Simulation summary

Measurements on unstrained SiC (α, wurtzite, P63mc) find an electron mass of 0.6 m_e. When 19H-silicon carbide (-0.5% isotropic strain within the (10-10) plane) is calculated with DFT (PBE), the effective mass of electrons is 0.40 m0.